DFT results

Calculations on GaAl3Sb4 (space group P-4m2) with GGA-PBEsol yield a polycrystalline transverse sound velocity of 2.546 km/s and a Debye temperature derived from elastic moduli of 274.0 K.
Calculations on cristobalite-type BAsO4 (space group I-4) (+0.5% biaxial strain in the (001) plane) with GGA-PBEsol yield a polycrystalline transverse sound velocity of 3.392 km/s and a Debye temperature derived from elastic moduli of 490.6 K.